| crystal | space group | theory | volume [Å³ per atom] |
|---|---|---|---|
| ordered As2Te1.5S1.5 | Pc, #7 | r²SCAN+rVV10 | 27.1 |